PBEsol run on W_4/ML-MoTe2 (ML = monolayer), lowest-energy structure found, unreacted with the surface (remark: the same calculation in r2SCAN+rVV10 missed its lab check; rests on an intact structure that is metastable against reacting with the surface) finished: energy per atom relative to the bulk metal = 3.81 eV, binding energy per atom against free atoms (positive if bound) = 5.33 eV, energy to split into adsorbed clusters of 2 and 2 atoms = 6.28 eV
HSE06//r2SCAN+rVV10 run on Si0.5Ge0.5(100)-(2×1), with one H on each dimer atom, after replacing 4.9 H per nm² by Cl, reaction H(surface) + HCl(g) → Cl(surface) + H2(g), 1.23 nm² cell (remark: r2SCAN+rVV10 missed its lab check on metals; one random arrangement of the alloy) finished: mean reaction energy (from zero up to this coverage) = -0.56 eV, mean reaction energy (from 3.3 per nm² up to this coverage) = -0.38 eV